Calculated properties

[r2SCAN+rVV10] GaCuHf (space group P6₃/mmc): bulk modulus = 145 GPa
[r2SCAN+rVV10] Sn₃CuBa₂(110) surface (space group Fmmm): workfunction = 3.4 eV
[r2SCAN] Li2MnSnSe4 (space group I-4): calculated electronic band gap = 1.9 eV [measured: Li2MnSnSe4 (orthorhombic): band gap = 2.03 eV]
[r2SCAN] Fe₁₁CrSi₄(10-11) surface (space group R-3m): surface energy σ = 2.3 J m⁻²
[r2SCAN+D4] AlCuGeS₄ (space group I-4): bulk modulus = 55 GPa
[r2SCAN] NaIn (space group Fd-3m): ρ = 4.68 g/cm³, ΔE vs. competing phases = -7 meV per atom, E_coh per atom = 2.00 eV atom⁻¹, electronic density of states at the Fermi level N(EF) = 0.14 per eV per atom [measured: density = 4.7 g/cm³ (B32)]
[r2SCAN] Zr₂YN₂ (space group Immm): magnetic moment = 0.0 μB per atom
[r2SCAN] Ga₁₀ZnO₁₆(10-11) surface (space group R3m) (remark: may be polar): surface energy σ = 1.3 J m⁻²
[r2SCAN] ordered Mg₀.₁₂₅Zn₀.₈₇₅O (space group Cm): cell volume per atom = 12 Å3/atom
[r2SCAN] Mn3CrSe6 (space group R-3): largest atom-resolved magnetic moment = 4.08 μB, magnetization = 0.83 T, abs((N_↑ − N_↓)/(N_↑ + N_↓)) at EF = 100 %, FM stabilisation energy against the most favourable competing order = 54 meV per magnetic atom
[r2SCAN] pseudowollastonite-type SrGeO₃: κL along a at 300 K (BTE, r2SCAN) = 1.97 W/(m K), lattice contribution to the thermal conductivity along b at 300 K (Boltzmann transport, r2SCAN meta-GGA) = 1.90 W/(m K), r2SCAN BTE lattice thermal conductivity along c at 300 K = 2.55 W/(m K), phonon MFP at 50% of cumulative κL at 300 K from the Boltzmann transport equation with r2SCAN = 27.5 nm, average LTC at 300 K excluding isotope scattering, from r2SCAN Boltzmann transport calculations = 2.22 W/(m K), four-phonon scattering fraction for heat-carrying modes at 300 K from the Boltzmann transport equation with r2SCAN = 7.9 %
[r2SCAN+U] Ni₄MgO₈ (space group R-3m) (remark: without scattering by spins): κph,a (300 K, r2SCAN+U BTE) = 44.46 W/(m K), b-axis κL at 300 K from the phonon BTE with r2SCAN+U = 44.46 W/(m K), lattice thermal conductivity along the c axis at 300 K (BTE, r2SCAN+U) = 9.68 W/(m K), largest principal value of the r2SCAN+U BTE lattice thermal conductivity tensor at 300 K = 44.46 W/(m K), average κL at 300 K without isotope scattering (r2SCAN+U, phonon BTE) = 34.19 W/(m K)
[Boltzmann equation in r2SCAN] HgMgSi₂P₄ (space group I-4): wave-like tunneling fraction of the lattice thermal conductivity at 300 K from the Boltzmann transport equation with r2SCAN = 1.66 %, lattice thermal conductivity anisotropy ratio κ_max/κ_min at 300 K (BTE, r2SCAN) = 1.02, lattice contribution to the thermal conductivity along the least conducting axis at 300 K, calculated by solving the BTE with the r²SCAN functional = 7.10 W/(m K), average frequency-normalised phonon linewidth at 300 K (Boltzmann transport, r2SCAN) = 1.19 %, isotropic average of the lattice thermal conductivity at 300 K at the r2SCAN level = 7.2 W/(m K)
[r2SCAN+rVV10] CsAg(NO3)2 (space group C2/m): cell volume per atom = 15 Å3/atom
[HSE06] chalcopyrite GaAgSe₂ (space group I-42d): n-type Fermi surface complexity factor Nv*K* from HSE06 = 0.9, smallest principal electron effective mass (HSE06) = 0.12 mₑ, HSE06 electron effective mass along the heaviest direction = 0.13 mₑ, minimum same-k energy spacing from the lowest conduction band to the next near the conduction band minimum in HSE06 = 1.85 eV, assured electron complexity factor (HSE06) = 0.9, assured electron density-of-states effective mass (HSE06) = 0.12 mₑ
[r2SCAN] WTi₂B₂(211) surface (space group P4/mbm): surface energy σ = 3.1 J m⁻²